RbTaCl6 (space group C2/m) by hybrid DFT (HSE06) -> formation energy -1.65 eV per atom [measured: RbTaCl6 (phase not stated): formation enthalpy -1363.9 kJ/mol (single crystal, 298 K)]
BaPbHgO2Br2 (space group Cm) by MACE-MPA-0+D3(BJ) (machine-learned potential) -> formation energy -1.68 eV per atom
V2Re2STe7 (space group P3m1) by DFT (r2SCAN) (remark: doubtful: it includes the strain energy of another functional's geometry) -> formation energy -0.19 eV per atom
Y4BiTe3 (space group P2/c) by DFT (r2SCAN) -> formation energy -1.45 eV per atom